DFT results

[PBEsol] W2MoS3Se3, P_S (site 2 of 3) in a sheet, 1-in-9 replacement (remark: doubtful: the moment doesn't fit the electron count, so bands are partly filled on this k-mesh): computed largest E_g near the Fermi energy = 1.637 eV, computed E_LUMO − E_HOMO = 0.000 eV